Calculated properties

Q: What does rev-vdW-DF2//r2SCAN+rVV10 give for a full inhibitor layer of hexamethyldisilazane (bound by SiMe3(NHSiMe3) → Si2C6H18N* + ½ H2) on pristine Ru(0001) (1.57 nm² supercell, coverage of 1.9 molecules/nm²) (remark: r2SCAN+rVV10 missed its lab check on layers' densities and losses)?
A: The reaction energy per molecule, averaged over the layer is -1.02 eV and the ΔE_rxn for re-adsorbing the most weakly bound molecule is -1.00 eV.